Calculated properties

At the DD-r2SCAN level, Nb incorporated on the Cd sublattice in cadmium(II) telluride (CdTe) (overall spin moment 1 μB when the defect charge is +2, 2 μB when it is +1) (remark: such values missed their lab check) shows a luminescence band width at 0 K for capture of an electron by the defect with charge +2 of 0.15 eV.

At the transition-state theory on PBEsol with r2SCAN+rVV10's prefactor level, a single Fe adatom at a close-packed step of Ir(100) (remark: the same calculation in r2SCAN+rVV10 missed its lab check on barriers) shows a rate constant k(25 °C) per path for hops along the step's lower edge of 0.020 s⁻¹, a rate constant k(100 °C) per path for hops along the step's lower edge of 17 s⁻¹, a rate constant k(250 °C) per path for hops along the step's lower edge of 35000 s⁻¹ and a rate constant k(400 °C) per path for hops along the step's lower edge of 2.5e+06 s⁻¹.